Computed values

Ti2AlN (space group P63/mmc), interstitial Cu / optB86b-vdW on r²SCAN geometries (remark: not checked against measurements) / solution energy (against bulk Cu) 1.15 eV
wurtzite GaN co-doped with Sr (4.17% of cation sites) and Hf (4.17% of cation sites), 0 GPa, Ga44Sr2Hf2N48 quasirandom supercell, single configuration / r2SCAN (remark: the same calculation in r2SCAN+rVV10 missed its lab check) / optical permittivity perpendicular to c 5.56 / optical permittivity along c 5.74